DFT results

Compound  Space group  System  experimental value  Functional  Remark  Result
NiFe  Pmmn, orthorhombic  ε_biax = +1% in the (001) plane  -  PET-OMat-S (machine-learned potential)  -  strain energy per atom 2.121 meV/atom; direction-averaged in-plane stress σip (positive for tension) 2.996 GPa
cubic ZrO2  Fm-3m  -  ZrO2 (cubic, Fm-3m): bulk modulus = 239 GPa (film, nanostructure, nanocrystalline, 5-10 nm grains, stabilizer-free, derived from indentation, nanoindentation)  PBEsol  -  K0 254 GPa
Ba2CaOsO6  Fm-3m, cubic  -  -  r2SCAN  -  magnetic moment 0.20 μB per atom
Al2AsSb  P3m1  -  -  HSE06+SOC  -  calculated energy band gap 0.73 eV
Mg4S3Te  P3m1  -  -  MACE-MPA-0 (machine-learned potential)  -  volume 25.8 A^3/atom
MgSnSiO5  Amm2  +1.6% uniaxial strain along [001]  -  r2SCAN  -  lattice parameter a 9.809 Å; unit-cell parameter b 3.669 Å; length of lattice vector c 9.914 Å; D_calc 4.674 g/cm^3; avg. NN distance rNN 1.869 Å; shortest bond length from Si to its first coordination sphere 1.689 Å
LiAgCl2  R3m, rhombohedral  -  -  PET-OMat-S+D3(BJ) (machine-learned potential)  -  lowest q = 0 optical phonon frequency ν_opt (minus sign if imaginary) 29.93 cm-1
MnFePtNi  Pmmm, orthorhombic  -  -  MACE-MPA-0 (machine-learned potential)  without LO-TO splitting  highest Γ-point phonon frequency 261 cm-1